Crystal; Case; Method; Remark; Result
a-InGaZnO4 at a low density of 5.53 g/cm³; "13 O atoms (those within 4 Å of the defect) at interstitial H (charge -1; as H on metal; nearest metals Zn at 1.6 Å, Zn at 1.7 Å, In at 3.2 Å, In at 3.4 Å and Zn at 3.4 Å)"; r2SCAN; "not checked against measurements; a learned potential made the glass; usually not the lowest form at this charge; without the cell's charged background, about 0.2 eV higher per unit of positive charge"; mean initial-state chemical shift in O 1s binding energy with respect to the same sites in the defect-free host 0.04 eV
amorphous In-Ga-Zn oxide (In:Ga:Zn = 3:1:1); "O atom (bonded to 3 In and 1 Zn; to 2 In and 1 Zn without the defect; 4.00 Å from the defect) at an O vacancy holding one H (charge -1; as H on metal; the missing O was bonded to 3 In and 1 Ga; nearest metals Ga at 1.7 Å, In at 2.4 Å, In at 2.6 Å, In at 2.9 Å and In at 3.4 Å)"; r2SCAN; "such values missed their lab check; a learned potential made the glass; it may ionize in a larger cell; metals trap two of the electrons, and in HSE06 such forms are almost never as stable as charge +1; includes a lasting rearrangement of the glass"; "nuclear quadrupole coupling constant C_Q of ¹⁷O 2.49 MHz; quadrupolar asymmetry 0.27"
perovskite SrTiO3 with 2 Ga for Ti and 1 O vacancy in 4 formula units; lowest arrangement found, stress-free, space group Amm2; r2SCAN+rVV10; not checked against measurements; "Ga effective coordination number 4.8; maximum atomic displacement of Ga relative to its ideal position 0.20 angstrom; average length of the bonds to titanium 1.911 angstrom; shortest Ti bond length 1.775 angstrom; Ti effective coordination number 5.3; maximum atomic displacement of Ti relative to its ideal position 0.10 angstrom"
H substitutional at the Se site of freestanding single-layer 1T-HfSe2; -; r2SCAN+rVV10; "depends on the cell's size; a lower bound, as the guest's own compounds aren't counted; not checked against measurements"; "energy of formation when neutral, hafnium-rich, taking hydrogen from H2 gas 0.26 eV; energy of formation when neutral, selenium-rich, taking hydrogen from H2 gas 2.46 eV"